Calculated properties

## monoclinic PdGeO4 (space group C2/m)
r2SCAN+rVV10 results
exfoliation energy: 23.0 meV/Å^2
energy cost per atom of exfoliating a layer: 58 meV per atom
ionization potential of the 2D sheet: 8.43 eV
monolayer electron affinity: 6.57 eV

## orthorhombic La2TiO5 (space group Pnma), substitutional N impurity at the O site (NO), Wyckoff 4c, x = 0.26, y = 0.25, z = 0.38
r2SCAN with HSE06 band edges results
luminescence band width at 300 K for capture of an electron by the defect with charge 0: 0.73 eV